According to ωB97X-V, the transition state for the insertion reaction W(CH₃)₆ + SiF₂ → W(SiF₂CH₃)(CH₃)₅ in the gas phase (S = 0 pathway) has a bond-breaking W···C distance of 2.17 Å, a breaking-bond W-C MBO of 1.01, a d(W–Si) of the forming bond of 3.28 Å, a Mayer bond order of the forming W-Si bond of 0.35, a d(Si–C) of the forming bond of 2.84 Å and a Mayer bond order of the forming Si-C bond of 0.10.